Calculated properties

Crystal, Symmetry, Functional, Remark, "Energy of mixing ΔE_mix (reference states: BaAg2SiSe4 and BaAg2SiS4, both in space group I-42m) [meV/atom]"
BaAg2SiSe2S2, Fmm2, PBEsol, doubtful: the cell and its end members may not have kept one structure, 6.969